compound & space group & method & remark & surface energy [J m-2] \\
\hline
AuCuS(111) slab & Cmme & DFT-r2SCAN & perhaps lowered by a distortion & 0.3 \\